{"formula": "HCl adsorbed on Ru(0001), with a full layer of H in fcc hollows", "case": "coverage 0.99 per nm², intact", "xc": "r2SCAN+rVV10", "deformation energy of the substrate [eV]": 0.00, "deformation energy of the adsorbate [eV]": 0.00, "interaction energy between the distorted adsorbate and distorted surface [eV]": -0.18, "nonlocal dispersion component of E_ads [eV]": -0.11, "adsorption ΔZPE [eV]": 0.01, "highest harmonic ν̃ of the adsorbate [cm^-1]": 2844}
{"formula": "amorphous hydrogenated silicon carbonitride (a-SiCN:H) containing 39 at.% hydrogen (Si₃₆N₂₂C₂₈H₅₄ model)", "case": "reaction Si-H + H2O → Si-OH + H2 of one molecule with one Si-H bond, Si–H 1.49 Å, one bond taken as typical, target Si bearing 1 H, 1 N and 2 C, outgoing H linked to 1 Si", "xc": "PBE0-D3(BJ) on r2SCAN+rVV10 geometries", "remark": "the same calculation in r2SCAN+rVV10 missed its lab check on reaction energies; the glass is a bond-switching model", "overall reaction energy from the separated molecule and glass to the reacted glass and gaseous by-product (negative if exothermic) [eV]": -0.83}
{"formula": "W(CH3C(CH2)(CH3)N)((CH3)3CN)(N(CH3)2)2 adsorbed on W(110)", "xc": "rev-vdW-DF2", "adsorbate net charge from Bader charge analysis [e]": -1.64, "work function shift on adsorption at 1 adsorbate per 1.78 nm² [eV]": -1.28, "highest unscaled harmonic adsorbate frequency ω_max [cm^-1]": 3067}
{"formula": "non-crystalline In–Ga–Zn oxide with [In]:[Ga]:[Zn] = 4:1:1", "case": "O atom (bonded to 2 In and 1 Ga; 3.97 Å from the defect) at interstitial H (charge -1; as a hydroxyl; nearest metals Zn at 2.5 Å, In at 2.8 Å, In at 2.8 Å, Ga at 3.0 Å and Ga at 3.1 Å)", "xc": "r²SCAN", "remark": "not checked against measurements; a learned potential made the glass; it may ionize in a larger cell; metals trap two of the electrons, and in HSE06 such forms are almost never as stable as charge +1; without the cell's charged background, about 0.2 eV higher per unit of positive charge; with the core hole its sign may differ", "initial-state O 1s core-level binding energy shift relative to the O average in the defect-free film [eV]": 0.34, "defect-induced initial-state shift in the O 1s binding energy of the same atom [eV]": -0.07}